First-principles data

crystal  space group  case  functional  remark  result
NiAg11Sn4  Pmm2  Bi substituting for Sn (site 1 of 4), 1 in 8  PBEsol  -  average DOS within approximately ±0.4 eV of the Fermi level 0.327 states/eV per atom
HfMgPd2  P63/mmc  palladium-site gold, 1/16 substitution  optB86b-vdW  -  average DOS within approximately ±0.4 eV of the Fermi level 0.597 states/eV per atom
N3Sc2Y  Cmcm  nitrogen-site arsenic (next to 2 Sc and 3 Y), 1/18 substitution  MACE-MPA-0 (machine-learned potential)  -  ΔE_sub 3.28 eV
Ga9Mg2Zn  P4/mmm  gallium-site aluminum (site 3 of 4), 1/18 substitution  r2SCAN  -  cell parameter a 4.142 angstrom; lattice constant c 12.24 angstrom; average of the 12 shortest interatomic distances from the doping site 2.911 angstrom; relative change in volume per atom -0.072 %
PtSc6Se2  P-62m  -  r2SCAN  -  average DOS within approximately ±0.4 eV of the Fermi level 0.985 states/eV per atom
In2TiZn  P4/mmm  -  WC  -  average DOS within approximately ±0.4 eV of the Fermi level 0.403 states/eV per atom
GaMg2N4Sb  Pmn21  -  HSE06  -  calculated widest band gap in the vicinity of the Fermi level 2.664 eV; calculated HOMO-LUMO energy gap ΔEHL 2.664 eV
NiRuSi2Ta2  R3m  neutral silicon monovacancy (4-fold site), periodic cell with 24 atoms  r2SCAN  -  mean outward NN displacement Δr around the defect 0.008 angstrom; largest host-atom relaxation distance 0.139 angstrom
NbO5V  Pnma  oxygen-site hydrogen (site 3 of 4), 1/20 substitution  PBEsol  doubtful  net spin magnetic moment per cell 0.405 Bohr magnetons; largest single-site spin moment (m_max) 0.048 Bohr magnetons
CrNbPt6  P4/mmm  neutral hydrogen interstitial, 32-atom supercell, elemental reference states  HSE06  doubtful: it includes the strain energy of another functional's geometry  E_f 0.40 eV
HgLaPd2Rh2  Imm2  -  revTPSS  -  average DOS within approximately ±0.4 eV of the Fermi level 0.944 states/eV per atom; E_mix (ref. LaPd4Hg and LaRh4Hg, both F-43m) 34.80 meV/atom
TiMoNi4Si9  Cm  Cu substituting for Ni (site 4 of 4), 1 in 12  r2SCAN  -  ΔE_sub 1.92 eV
Co2Ru5(11-20) slab  R-3m  slab thickness = 4.0 Å  PBEsol  -  net spin moment 0.44 μB per atom
Ga4GeSb2Te  I-42m  antimony-site bismuth, 1/10 substitution  HSE06  -  calculated widest band gap in the vicinity of the Fermi level 0.760 eV; calculated HOMO-LUMO energy gap ΔEHL 0.760 eV
Ba5Ga  P4/mmm  barium-site europium (site 2 of 3), 1/20 substitution  r2SCAN  doubtful: the cells may be in different spin or electronic states, so their differences needn't come from the stated change  average DOS within approximately ±0.4 eV of the Fermi level 1.052 states/eV per atom; spin polarization P close to the Fermi level 23.40 %; net spin magnetic moment per cell 8.694 Bohr magnetons
LaNb2O6(010) slab  C2/m  slab thickness = 8.1 Å  HSE06  -  ionization potential 4.18 eV
Sc4BBr3Cl2  P-1  I substituting for Br (site 1 of 2), 1 in 9  r2SCAN+SOC  doubtful: it includes the strain energy of another functional's geometry  ΔE_sub 0.89 eV
Ge4Ti3Zr2(010) slab  P21/c  slab thickness = 6.9 Å  HSEsol  -  work function Φ 3.26 eV
Ge2Hf2Pt  C2/m  -  HSEsol  -  average DOS within approximately ±0.4 eV of the Fermi level 0.285 states/eV per atom
Al2Ga2N3P(11-20) slab  R3m  slab thickness = 8.2 Å  r2SCAN+SOC  -  E_vac − E_CBM 3.71 eV
PtCu3  Pm-3m  Rh substituting for Pt, 1 in 8  vdW-DF2  doubtful: it includes the strain energy of another functional's geometry  ΔE_sub 0.70 eV
Ag3Sc4Zr  P4/mmm  silver-site platinum (14-fold site), 1/12 substitution  r2SCAN  -  average DOS within approximately ±0.4 eV of the Fermi level 0.965 states/eV per atom
C5Nb2WZr2  Cm  zirconium-site titanium (site 2 of 2), 1/6 substitution  vdW-DF3-opt1  -  average DOS within approximately ±0.4 eV of the Fermi level 0.325 states/eV per atom
ordered Nb3Al0.5Ga0.5  Pm-3  neutral niobium monovacancy, 32-atom supercell, elemental reference states  r2SCAN  -  E_f 2.08 eV
As3B7P2Sb2  R3m  phosphorus-site nitrogen (site 1 of 2), 1/6 substitution  optB86b-vdW  doubtful: it includes the strain energy of another functional's geometry  ΔE_sub 2.15 eV
SrAgCu2Sb2  P-3m1  In substituting for Sb, 1 in 8  PET-OMat-S (machine-learned potential)  -  ΔE_sub 0.38 eV
GaSSe3Zr2  C2/m  -  r2SCAN  -  average DOS within approximately ±0.4 eV of the Fermi level 0.327 states/eV per atom
Pd2CdIn5  Amm2  -  PET-OMat-S (machine-learned potential)  doubtful: the cell and its end members may not have kept one structure  E_mix (ref. PdIn3 and PdCd3, both Cmcm) -4.165 meV/atom
YFe2SiP  I4mm  -  PBEsol  -  average DOS within approximately ±0.4 eV of the Fermi level 0.659 states/eV per atom
Ga4Pd3Y  P4/mmm  gallium-site zinc, 1/16 substitution  PBEsol  -  ΔE_sub 0.37 eV
ordered LaLuTeSe0.5S0.5  P2/m  -  AM05  -  average DOS within approximately ±0.4 eV of the Fermi level 0.455 states/eV per atom
Fe4NiPd3  I4/mmm  -  HSE06  -  calculated band gap 0.00 eV